Calculations on SnAsSe (Pnna) with PBEsol (remark: doubtful: it includes the strain energy of another functional's geometry) yield a ΔE$_f$ of -0.16 eV per atom.